Q: What does LDA give for an atomically thin sheet of VSiTe in P4/nmm (1 layer) (remark: doubtful: it includes the strain energy of another functional's geometry)?
A: The formation energy from the elements is -0.33 eV atom⁻¹.

Task: estimate the PBEsol+D3(BJ) result for RbKMg2BiSb in Imm2 (remark: doubtful: it includes the strain energy of another functional's geometry).
Answer: formation energy from the elements -0.54 eV atom⁻¹

Q: What does r²SCAN give for BaMgCdPAs in Cmc2$_{1}$?
A: The formation energy from the elements is -0.86 eV atom⁻¹.

Q: What does r²SCAN give for Ti$_{2}$Te in C2/m?
A: The formation energy from the elements is -0.56 eV atom⁻¹.

Q: What does HSE06 give for KFe$_{2}$Se$_{3}$ in Cmcm (remark: doubtful: it includes the strain energy of another functional's geometry)?
A: The formation energy from the elements is -0.39 eV atom⁻¹.

Q: What does PBEsol+D3(BJ) give for Cd₂MgSTeSe in C2/c, no. 15 (remark: doubtful: it includes the strain energy of another functional's geometry)?
A: The formation energy from the elements is -0.64 eV atom⁻¹.

Task: estimate the PBEsol result for Hf4Sb2AsP in P-3m1.
Answer: formation energy from the elements -0.95 eV atom⁻¹

Q: What does MACE-MPA-0 (machine-learned potential) give for Ru$_{3}$CuAl$_{6}$ in Amm2?
A: The formation energy from the elements is -0.57 eV atom⁻¹.

Q: What does OFR2 give for HfZrCN in I$\bar{4}$m2 (remark: doubtful: it includes the strain energy of another functional's geometry)?
A: The formation energy from the elements is -1.60 eV atom⁻¹.

Q: What does HSE06 give for ZnCd$_{5}$SnO$_{8}$ in Immm?
A: The formation energy from the elements is -1.22 eV atom⁻¹.

Task: estimate the r²SCAN result for Zr$_{4}$Cr$_{2}$Ti$_{5}$Mn in Amm2 (remark: doubtful: it includes the strain energy of another functional's geometry).
Answer: formation energy from the elements 0.14 eV atom⁻¹

Q: What does MACE-MPA-0 (machine-learned potential) give for CoPtCu$_{12}$ in R$\bar{3}$ (remark: not the ground state)?
A: The formation energy from the elements is 0.01 eV atom⁻¹.

Task: estimate the HSE06 result for Ba8Pt3S in R-3m.
Answer: formation energy from the elements -0.89 eV atom⁻¹

Task: estimate the HSE06 result for MnAsSe in P2$_{1}$/c (remark: doubtful: it includes the strain energy of another functional's geometry).
Answer: formation energy from the elements 0.06 eV atom⁻¹

Q: What does PBEsol give for diyttrium carbide electride?
A: The formation energy from the elements is -0.34 eV atom⁻¹.

Q: What does LDA give for Ti$_{5}$Rh$_{4}$Pt in P4/mmm (remark: doubtful: it includes the strain energy of another functional's geometry)?
A: The formation energy from the elements is -0.79 eV atom⁻¹.